r²SCAN run on cubic BaF₂ (Fm-3m), (100) slab, fluorite-type structure, 15.5 Å slab, with a stepped cut in a cell of 4.38 × 8.76 Å, for the outermost F atom finished: partial charge from Bader analysis = -0.86 e, minimum F-Ba distance = 2.496 Å
r²SCAN+rVV10//rev-vdW-DF2 run on NH₃* dissociation to NH₂* + H* on O/Ir(111) with 9.7 O atoms/nm², 1.03 nm² cell (remark: not checked against measurements; the layer rearranges into a higher form than its reference, and a lower one may exist; the search may have missed a lower arrangement of the layer) finished: reaction energy with each species adsorbed separately = 1.45 eV
HSE06-D3(BJ)//r²SCAN+rVV10 run on α-cristobalite SiO₂(101) with a single-silanol surface concentration of 4.9 × 10¹⁴ cm⁻², reaction O-SiH(NMe2)2* + OH → O-SiH(NMe2)(NMeCH2)* + H2O (hydrogen abstraction by a radical; following O-H* + SiH(NMe2)3 → O-SiH(NMe2)2* + HNMe2; the grafted Si is bonded to one O of the surface), 1.63 nm² cell (remark: not checked against measurements; no saddle was found; the barrier from the intact adsorbed state is unknown) finished: effective barrier with desorption included (largest climb from any state to a later one along the reaction path) = 0.74 eV
HSE06 on r²SCAN geometries run on amorphous InGaZnO_x (In/Ga/Zn molar ratio 3/1/2), O atom (bonded to 2 In and 2 Ga; 3.34 Å from the defect) at an O vacancy with one H 3.6 Å away (charge -1; as H on metal; the missing O was bonded to 3 In and 1 Ga; the metals nearest to the vacant site are Zn at 1.5 Å, Ga at 1.6 Å, In at 2.5 Å, Zn at 2.8 Å and Zn at 3.5 Å) (remark: such values missed their lab check; a learned potential made the glass; it may ionize in a larger cell; metals trap two of the electrons, and in HSE06 such forms are almost never as stable as charge +1; the sign means little, as η is near 1) finished: C_Q(¹⁷O) = -1.35 MHz